DFT results

r2SCAN gives ordered BaHf$_{0.25}$Ti$_{0.25}$Zr$_{0.5}$O$_{3}$ (No. 139) a ρ$_{calc}$ of 6.707 g/cm^3, an average nearest-neighbor distance of 2.211 Å, a lattice parameter a of 5.865 Å, a c of 16.55 Å, an avg. distance from Hf to its 6 NNs of 2.095 Å and an avg. distance from Ti to its 6 NNs of 2.011 Å.